Formula  Symmetry  Case  Method  Remark  Result
As$_2$S$_5$  C2/m, #12  -  TM  -  hole mass (harmonic mean over directions) 0.800 m_e
Ba$_3$As$_2$S$_8$  P$\bar{3}$m1, #164  +0.75% biaxial strain in the (0001) plane  r²SCAN  doubtful  hole mass (harmonic mean over directions) 0.819 m_e
chalcopyrite ZnSiAs$_2$  -  +2.4% uniaxial strain along [001]  GGA-PBEsol  -  hole mass (harmonic mean over directions) 0.146 m_e; energy relative to the unstrained cell 2.953 meV/atom; uniaxial stress, positive in tension 1.925 GPa
strontium bismuth tin oxide (SrBi$_2$SnO$_6$)  R3, #146  -2.4% biaxial strain in the (10-10) plane  GGA-PBEsol  doubtful  hole mass (harmonic mean over directions) 6.054 m_e
BaAgAlF6  P312  at 6 GPa  TPSS  doubtful  hole mass (harmonic mean over directions) 6.776 m_e
hexagonal WO3  P6/mmm  +2% biaxial strain in the (11-20) plane  LAK  doubtful  hole mass (harmonic mean over directions) 1.889 m_e
In$_3$Al$_3$As$_4$Sb$_2$  Cm, #8  -  r2SCAN-L  doubtful: the gap is so narrow that the bands may be inverted  hole mass (harmonic mean over directions) 0.160 m_e
Si$_4$H$_8$N$_2$S$_2$  C2/c, #15  -3% biaxial strain in the (100) plane  GLLB-SC  doubtful  hole mass (harmonic mean over directions) 4.077 m_e
Al$_5$P$_2$AsSb$_2$  Cm, #8  -  GGA-PBEsol  doubtful: it relaxed to a cell whose proportions differ from the given one's by over 8%  hole mass (harmonic mean over directions) 0.295 m_e; energy relative to the Imm2 order -10.03 meV/atom
Al5GaInP7  R3m  +2% biaxial strain in (0001), no Poisson relaxation  GGA-PBEsol  -  hole mass (harmonic mean over directions) 0.375 m_e; energy relative to the unstrained cell 10.25 meV/atom; mean in-plane stress, positive in tension 3.735 GPa
monoclinic AlNbO$_4$  -  +1.5% uniaxial strain along [010]  HSE  doubtful  hole mass (harmonic mean over directions) 2.935 m_e
C$_5$RuSe$_5$  C2/c, #15  at 4 GPa  rVV10  -  hole mass (harmonic mean over directions) 0.938 m_e